Simulation summary

Formula; Symmetry; Case; Functional; Result
scandium hafnium vanadium phosphide (ScHfV2P2); #107; -; r²SCAN; DOS near EF (about ±0.2 eV) 0.374 states/eV per atom
calcium copper germanide (CaCuGe); #187; at the lattice parameters of SrCuGe; LDA; "DOS near EF (about ±0.2 eV) 0.522 states/eV per atom; Fermi-surface average of vF 5.689 10⁵ m/s"
HfTiPd intermetallic; #129; -; r²SCAN+SOC; DOS near EF (about ±0.2 eV) 0.637 states/eV per atom
CdSn2As2; R-3m; +4.5% shear strain between [11-20] and [1-100]; optB86b-vdW; "DOS near EF (about ±0.2 eV) 0.292 states/eV per atom; energy relative to the unstrained structure 4.586 meV/atom; shear stress τ 1.315 GPa"
FePt2Ni intermetallic; #123; (001) biaxial strain, ε = -0.5%; r²SCAN; "DOS near EF (about ±0.2 eV) 0.576 states/eV per atom; Fermi-surface average of vF 4.440 10⁵ m/s; spin polarization around the Fermi energy -52.86 %; maximum atom-resolved spin moment 3.493 μ_B; energy relative to the unstrained structure 0.616 meV/atom; average in-plane stress (tensile positive) -1.562 GPa"
CoGa2; P4/mmm; +2% biaxial strain in the (110) plane; PBEsol; "DOS near EF (about ±0.2 eV) 0.557 states/eV per atom; Fermi-surface average of vF 5.186 10⁵ m/s; directionally averaged bare plasma frequency 5.753 eV; ρ0λ averaged over transport directions 9.254 10⁻¹⁶ Ω m²; energy relative to the unstrained structure 8.409 meV/atom; average in-plane stress (tensile positive) 4.526 GPa"
titanium zinc germanide (Ti2ZnGe3); #38; (100) in-plane biaxial strain of +2%, no out-of-plane cell relaxation; LDA; DOS near EF (about ±0.2 eV) 0.534 states/eV per atom
YScAgIn intermetallic; #216; -; r²SCAN; "DOS near EF (about ±0.2 eV) 0.709 states/eV per atom; Fermi-surface average of vF 2.886 10⁵ m/s; directionally averaged bare plasma frequency 2.943 eV; ρ0λ averaged over transport directions 20.57 10⁻¹⁶ Ω m²"